Sn2CdTe3 (P-3m1) | PBEsol (remark: doubtful) | N(E) within ~0.2 eV of E_F: 0.100 states/eV per atom